{"compound": "isolated neutral As–Y atom pair", "system": "head-on approach along the lowest potential curve found, at the stated c.m. energy", "method": "scalar-relativistic ωB97M-V", "remark": "not checked against measurements", "distance of closest approach at 1 eV [Å]": 1.932, "distance of closest approach at 3 eV [Å]": 1.844, "distance of closest approach at 10 eV [Å]": 1.653, "distance of closest approach at 30 eV [Å]": 1.407, "distance of closest approach at 100 eV [Å]": 1.115, "distance of closest approach at 300 eV [Å]": 0.852}
{"compound": "gallium(III) phosphide", "space_group": "F-43m, #216", "system": "Y substituting for Ga at an intrinsic stacking fault (ISF) on (111), charge state 0", "method": "r²SCAN (VASP)", "relaxation volume at a bulk-like site far from the fault plane [Å³]": 19.4}
{"compound": "TiN(100) (clean surface)", "system": "reaction [C4H10O3P]* + Ru(chd)(CO)3 → [C4H10O3P]Ru(chd)(CO)2* + CO (Ru(chd)(CO)3 = tricarbonyl(1,3-cyclohexadiene)ruthenium) at a full inhibitor layer of butylphosphonic acid (bound by BuPO3H2 → PC4H10O3* + ½ H2; 5.6 per nm²), cell footprint 1.78 nm², gas pressure set to 10 Pa", "method": "transition-state theory on optB88-vdW//r²SCAN+rVV10", "remark": "not checked against measurements; from a constrained structure, not a true saddle; its electronic state is in doubt; the final products' energy is unknown; with estimated vibrations", "log10 of the net turnover frequency in s⁻¹ at 150 °C, neglecting competing reactions": -94.6, "log10 of the net turnover frequency in s⁻¹ at 250 °C, neglecting competing reactions": -77.1, "log10 of the net turnover frequency in s⁻¹ at 350 °C, neglecting competing reactions": -65.1}
{"compound": "reaction CF3CF2CHF2⁺(g) → CHF2CF2(g) + CF3⁺(g)", "system": "parent molecule: 1,1,1,2,2,3,3-heptafluoropropane", "method": "ωB97M-V//ωB97X-D3(BJ)", "remark": "not checked against measurements", "dissociation energy (T = 0 K) [eV]": 1.24}
{"compound": "a-InGaZnO4 (cooling rate 270 K/ps)", "system": "O atom (bonded to 2 In and 1 Ga; 3.09 Å from the defect) at an O vacancy holding one H (charge -1; as H on metal; the missing O was bonded to 2 In and 1 Zn; nearest metals In at 1.9 Å, In at 2.0 Å, In at 2.6 Å, Ga at 3.2 Å and Ga at 3.3 Å)", "method": "DFT-r2SCAN", "remark": "not checked against measurements; a learned potential made the glass; metals trap two of the electrons, and in HSE06 such forms are almost never as stable as charge +1; includes a lasting rearrangement of the glass; without the cell's charged background, about 0.2 eV higher per unit of positive charge; with the core hole its sign may differ", "O 1s binding energy shift without final-state effects, relative to the O average in the defect-free film [eV]": -0.01, "ΔEB(O 1s, initial state) with respect to the same site in the defect-free cell [eV]": 0.17}
{"compound": "amorphous In-Ga-Zn oxide (In:Ga:Zn = 1:1:2)", "system": "In atom (neighbours O at 2.12, 2.13, 2.15 and 2.28 Å; nearest metal Zn at 3.02 Å; 3.48 Å from the defect) with the most spin in its sphere at an O vacancy holding one H (charge 0; as H on metal; the missing O was bonded to 1 In, 1 Ga and 2 Zn; nearest metals Zn at 1.9 Å, Ga at 2.0 Å, In at 2.1 Å, Zn at 2.3 Å and Zn at 3.4 Å)", "method": "DFT-r2SCAN", "remark": "a learned potential made the glass; it may ionize in a larger cell; this form is never the stable one in HSE06", "s-orbital spin population in the atom's PAW sphere [electrons]": 0.076, "p-electron spin moment of the atom within its PAW sphere [electrons]": 0.046, "d-orbital spin population in the atom's PAW sphere [electrons]": 0.010}
{"compound": "trimolybdenum silicide", "space_group": "Pm-3n, #223", "system": "point defect H(i)", "method": "RPBE + defect scattering theory", "remark": "not checked against measurements", "dρ_0/dc (c → 0) [μΩ cm per at.%]": 1.15}
{"compound": "Si(100)-(2×1), with one F on each dimer atom", "system": "etch step (*Si)2(*SiF)CF + HF(g) → (*Si)(*SiF)CHF + *SiF (HF breaking the C-Si back bond; C in place of the reacting Si atom), 1.18 nm² cell", "method": "transition-state theory on RPBE//r²SCAN+rVV10", "remark": "r2SCAN+rVV10 missed its lab check on barriers", "log10 of the elementary-step rate per free surface site in s⁻¹ from the gas at p = 1 Torr and T = 25 °C": -25.5, "log10 of the elementary-step rate per free surface site in s⁻¹ from the gas at p = 1 Torr and T = 250 °C": -13.3, "log10 of the elementary-step rate per free surface site in s⁻¹ from the gas at p = 1 Torr and T = 600 °C": -6.7}
{"compound": "wurtzite-type GaN with gadolinium substituted on 25% of the cation sites", "system": "zero stress, one Ga36Gd12N48 special quasirandom structure (SQS)", "method": "r²SCAN+rVV10", "cell volume normalised by the number of cation sites [Å³]": 25.74, "c-to-a ratio": 1.585, "average internal parameter u": 0.3848}
{"compound": "one niobium atom on free-standing graphene with a single carbon vacancy whose 3 rim atoms are replaced by nitrogen", "method": "rev-vdW-DF2 on r²SCAN+rVV10 geometries", "remark": "the same calculation in r2SCAN+rVV10 missed its lab check", "E_bind at the most favourable binding site, free-atom reference, positive when bound [eV]": 6.57, "energy at the most stable site relative to an adatom on the pristine sheet [eV]": -5.10}
{"compound": "HZO", "space_group": "P2_1, #4", "system": "point defect Cu(Zr), alloy with an ordered atomic arrangement", "method": "r²SCAN with HSE06 band edges", "remark": "this method missed its lab check on levels", "no-phonon line energy for hole trapping by the defect in charge state -3 [eV]": 3.74, "relaxation energy E_rel (hole capture, initial charge -3) [eV]": 1.52, "⟨ħω⟩ (h⁺ capture, initial q = -3) [meV]": 42, "lower bound on the Huang–Rhys factor S for hole capture in charge state -3": 36.1, "ΔEb (classical, nonradiative hole capture, q = -3) [eV]": 0.81, "spectral width of the emission at T = 300 K (h⁺ capture, initial q = -3) [eV]": 0.73}
{"compound": "Al-doped InGaZnO4 (R3m, 25% of Zn sites substituted, 3.1×10²¹ cm⁻³)", "system": "layered Ga/Zn ordering, periodically repeated neutral impurities, r2SCAN lattice of the pure host crystal, spin-orbit coupling not included", "method": "DFT-r2SCAN", "remark": "not checked against measurements", "rigid-band Fermi level above the CBM of the pristine host at the same electron density [eV]": 1.979, "DOS at the Fermi level in the rigid-band approximation (undoped host, same electron density) [per eV per cm³]": 3.4e+21}
{"compound": "W(110) (clean surface)", "system": "reaction [S]* + Hf(NEtMe)4 → NEtMe* + [S]Hf(NEtMe)3* (Hf(NEtMe)4 = tetrakis(ethylmethylamido)hafnium) at a full inhibitor layer of butanethiol (bound by BuSH → C4H9* + S* + ½ H2; 2.7 per nm²), cell footprint 1.48 nm², gas pressure set to 10 Pa", "method": "transition-state theory on optB88-vdW//r²SCAN+rVV10", "remark": "not checked against measurements; an unconfirmed saddle; its electronic state is in doubt; the product can fall back, so it assumes a further step that takes 1 s; with estimated vibrations", "log10 of the net turnover frequency in s⁻¹ at 150 °C, neglecting competing reactions": -9.2, "log10 of the net turnover frequency in s⁻¹ at 250 °C, neglecting competing reactions": -11.4, "log10 of the net turnover frequency in s⁻¹ at 350 °C, neglecting competing reactions": -12.8}
{"compound": "niobium metal", "space_group": "Im-3m, #229", "system": "point defect N(i), minimum-energy position, CN = 6 (N–Nb), via dissociation of NH3 into dissolved N and free H2", "method": "RPBE on rescaled r²SCAN geometries", "remark": "the same calculation in r2SCAN missed its lab check on heats of solution", "solution energy without ZPE correction [eV]": -1.28, "ZPE-corrected solution energy (ZPE from r2SCAN) [eV]": -1.68}
{"compound": "a free-standing (100) film of 6 cation layers cut from non-polar orthorhombic (Pbcn) HfO2", "system": "indexed on a 4.9 × 5.7 × 5.2 Å cell, in-plane lattice relaxed, with areas as cut, bare", "method": "r²SCAN+rVV10", "remark": "the same calculation in HSE06 missed its lab check; the k-mesh can miss a band edge", "ionization energy from the bulk VBM averaged over both surfaces [eV]": 8.33}
{"compound": "β-Si3N4(0001) termination carrying 6.0 NH2 + 6.0 NH per nm²", "system": "C atom (in C6H18HfN3; bonded to 3 H and N; one of 2 alike) of the adsorbed product of the step N-Hf(NEtMe)3* + NH3 → N-Hf(NH2)(NEtMe)2* + HNEtMe (earlier: Hf(NEtMe)4 binds at N-H and loses NEtMe as HNEtMe), adsorption density 0.67 nm⁻²", "method": "PBEsol ΔSCF on r²SCAN+rVV10 geometries", "remark": "not checked against measurements; the product may have lower forms", "C 1s binding energy shift vs. C bound to 3 H and N in gaseous TEMAH [eV]": -1.51}